Computed values

Compound	Case	Method	Remark	Result
amorphous Al₂O₃ with 7.2 OH per 100 Å² of surface	Mo(CO)6 adsorbed on a full inhibitor layer of pyridine (bound by pyridine → pyridine*; 0.9 per nm²), simulation cell cross-section 1.11 nm²	transition-state theory on ωB97M-V//r2SCAN+rVV10	not checked against measurements; one patch of a glass that a learned potential made; the slab has a lower form; with estimated vibrations	Arrhenius activation energy of molecular desorption (250 °C) 0.83 eV; log10 of the rate constant of molecular desorption in s⁻¹ (150 °C) 6.5; log10 of the rate constant of molecular desorption in s⁻¹ (250 °C) 8.4; log10 of the rate constant of molecular desorption in s⁻¹ (350 °C) 9.7
amorphous HfO₂ with 6.7 OH per 100 Å² of surface	butanal adsorbed, simulation cell cross-section 1.19 nm²	transition-state theory on r2SCAN+rVV10	not checked against measurements; one patch of a glass that a learned potential made	Arrhenius activation energy of molecular desorption (250 °C) 1.11 eV; log10 of the prefactor of molecular desorption in s⁻¹ (250 °C) 17.8; log10 of the rate constant of molecular desorption in s⁻¹ (150 °C) 4.5; log10 of the rate constant of molecular desorption in s⁻¹ (250 °C) 7.1; log10 of the rate constant of molecular desorption in s⁻¹ (350 °C) 8.8; log10 of the rate constant of molecular desorption in s⁻¹ (450 °C) 10.0